Simulation summary

Within TM, La₃PtPd₈ in R3̄m is found to have an atomic volume of 19 Å3/atom.
Ag2CdSnTe4 in I-42m was studied in M11, where its computed smallest valence-to-conduction band gap at the same k-point equals 4.510 eV and its median optical transition energy equals 8.512 eV.
Within SevenNet-l3i5 (machine-learned potential), La2GaTe in R-3m (remark: doubtful: it relaxed to a cell whose proportions differ from the given one's by over 8%) is found to have a G_VRH of 19.70 GPa, a VRH-averaged elastic modulus E of 51.56 GPa, an elastic constant C11 of 72.15 GPa, an elastic constant C12 of 27.02 GPa, an elastic constant C13 of 37.22 GPa and an elastic constant C33 of 56.83 GPa.
Ag5Cu3 in I4mm (-3% uniaxial strain along [100]) was studied in PET-OMAD-S (machine-learned potential), where its atomic volume equals 15 Å3/atom.